formula & space group & system & functional & remark & result \\
\hline
Co3Ni & R-3m, rhombohedral & ε_biax = -3% in the (0001) plane & PBEsol & doubtful & energy relative to the unstrained cell 36.15 meV/atom \\
NbMoCr3C2 & Cm, monoclinic & -2% axial strain in the [001] direction & PBEsol & - & energy relative to the unstrained cell 2.157 meV/atom; uniaxial stress, positive in tension -3.089 GPa \\
Pt2Al3 & P-3m1, trigonal & strained +0.75% in shear between [0001] and [1-100] & CHGNet 0.3.0 (machine-learned potential) & - & energy relative to the unstrained cell 0.060 meV/atom; shear stress 0.177 GPa \\
ZnGaAsS & R3m, rhombohedral & ε_biax = -0.8% in the (0001) plane & PET-MAD-S 1.6 (machine-learned potential) & - & energy relative to the unstrained cell 1.328 meV/atom; mean in-plane stress, positive in tension -1.237 GPa \\